Simulation summary

| crystal | space group | case | functional | result | expt. |
|---|---|---|---|---|---|
| diamond cubic Si | No. 227 | - | LAK | shear modulus (Hill average) 75.06 GPa; Young's modulus (Hill average) 179.2 GPa; elastic constant C11 175.4 GPa; elastic constant C12 58.37 GPa; elastic constant C44 88.67 GPa | shear modulus 66.6 GPa (isotropic aggregate from single-crystal data), Young's modulus 162 GPa, C11 166 GPa (single crystal, 300 K), C12 63.93 GPa (298 K), C44 79 GPa (298 K) |
| Pb2S2SeSn2Te | No. 6 | 4 + 4 superlattice | DFT (PBEsol) | mean distance from Sn to its 2 nearest neighbours 2.745 Å; mean distance from Pb to its 2 nearest neighbours 2.917 Å | - |
| GaS | - | freestanding sheet | rSCAN | computed smallest direct gap 3.137 eV | - |
| INNb | - | freestanding sheet, two layers, turned 180°, I over N | PBE+D3(BJ) | lattice constant a 3.350 Å; mean distance to the nearest neighbour 2.351 Å; height between the outermost atoms 19.98 Å; spacing of the two layers' centres 11.75 Å | - |
| O2Pt | - | freestanding sheet, two layers, parallel, O over O | MACE-MPA-0+D3(BJ) (machine-learned potential) | binding energy of the two layers 0.437 J/m² | - |
| Te2V | - | freestanding sheet, two layers, turned 180°, Te over Te | LDA (VWN) | density of states within about 0.2 eV of the Fermi level 0.836 states/eV per atom; spin polarisation near the Fermi level -10.59 %; largest spin moment on one atom 0.308 μB | - |
| InGaSSe | - | sheet, two layers, parallel, Se over In | LDA (VWN) | computed smallest direct gap 1.149 eV | - |
| AlAsInSb | No. 25 | - | DFT (PBEsol) | volume 28.3 Å³/atom | - |